{"formula": "P-4m2 AlGaAs₂(100) [zincblende (110)] on Fm-3m HoN(100)", "xc": "r2SCAN+rVV10 with HSE06 band edges", "remark": "4f levels left out", "valence offset (film less substrate) [eV]": 0.51, "conduction offset (film less substrate) [eV]": 1.43}
{"formula": "P4/mmm MnPt(110) on P43212 Cu2S(100)", "xc": "r2SCAN+rVV10", "shortest distance across [Å]": 2.38, "interface dipole [eV]": -0.77}